Calculated properties

compound  symmetry  case  theory  density of states within about 0.4 eV of the Fermi level [states/eV per atom]  spin polarisation near the Fermi level [%]  net spin moment of the cell [μB]  largest spin moment on one atom [μB]
Co<sub>5</sub>Fe<sub>6</sub>Ni  Pmmm, orthorhombic  substitutional Zn impurity at the Co site (site 3 of 3), with 20% zinc  vdW-DF  0.937  -66.11  23.67  2.721